| Crystal | Symmetry | System | Functional | Remark | Result |
|---|---|---|---|---|---|
| SiGe | F-43m | recoiling Si atom, bonded to 4 Ge, 144-atom cell at 0 K, kicked along [0.34 0.92 -1], 49° from pointing at a bonded neighbour, on a line that passes 1.0 Å from the Si atom 3.8 Å ahead, one trajectory after a recoil of 10.9 eV | HSE06 on r²SCAN geometries | not checked against measurements | potential energy over the perfect crystal's (at the trajectory's highest frame) 9.68 eV |
| hydroxylated α-quartz SiO2(0001) with 9.7 geminal silanols per nm², after adsorption of 4.2 HF per nm² | - | removal of one surface atom as H2O(g), 1.44 nm^2 surface supercell | RPBE//r²SCAN+rVV10 | not checked against measurements; a rebuilt layer, which a real surface needn't reach; an upper bound | removal energy (at the easiest site found, with any ligands taken from the surface) 0.35 eV |
| gas-phase reaction Al(MeCp) → Al + MeCp | - | - | CCSD(T)//PBE0-D3(BJ) | not checked against measurements | reaction enthalpy at 298 K 379.5 kJ/mol |
| electron-impact dissociative attachment of IrCl(CO)3 gas forming Ir(CO)3 and Cl⁻ | - | - | PBE0-D3(BJ)//ωB97X-D3(BJ) | not checked against measurements | thermochemical threshold energy at 0 K 0.41 eV |
| adsorbed SiH3OCH3 on Si-terminated TaSi2(10-12) | - | - | detailed balance with unit sticking on rev-vdW-DF2 | this method missed its lab check on binding energies | log10 of the desorption rate constant in s⁻¹ (200 °C) 5.1; log10 of the desorption rate constant in s⁻¹ (300 °C) 7.2; log10 of the desorption rate constant in s⁻¹ (400 °C) 8.6 |
| Ru (0001), bare | - | reaction EtI → I* + C2H5* (EtI = iodoethane), lateral cell area 1.01 nm², under 10 Pa of gas | transition-state theory on optB88-vdW//r²SCAN+rVV10 | r2SCAN+rVV10 missed its lab check on sticking probabilities; its electronic state is in doubt; with estimated vibrations | log10 of the rate constant of the reaction from the adsorbed state in s⁻¹ (250 °C) 12.0 |
| 4H-silicon carbide | - | B(i) center, spin-polarized, total moment 0 μB at charge state +3 and 1 μB at charge state +2, not the lowest-energy structure but a metastable one at charge state +3 | HSE06 + one-dimensional multiphonon theory | from an extrapolated curve; other routes probably dominate; such values missed their lab check badly, and real capture can be far faster | direct multiphonon capture cross-section at 300 K (electron capture at charge +3) 1.1e-23 cm²; direct multiphonon capture cross-section at 150 K (electron capture at charge +3) 1.4e-23 cm²; direct multiphonon capture cross-section at 450 K (electron capture at charge +3) 2e-23 cm²; direct multiphonon capture coefficient at 300 K (electron capture at charge +3) 2.1e-16 cm³/s; activation energy of the capture cross-section near 300 K (electron capture at charge +3) 0.02 eV |
| cubic diamond (carbon) | - | H(i)-V(C) complex, charge -1, spin 1, about C3v symmetry, nucleus: C with 1 H at 1.07 Å and 3 C at 1.51 Å, 2.73 Å from the atom with the most spin | HSE06 | - | isotropic ¹³C hyperfine coupling a -9.28 MHz; axial ¹³C hyperfine coupling b (A∥ = a + 2b) 0.15 MHz; net spin on the atom (in its Voronoi cell) -0.005 electrons; net s spin on the atom (in its PAW sphere) -0.002 electrons; net p spin on the atom (in its PAW sphere) -0.005 electrons |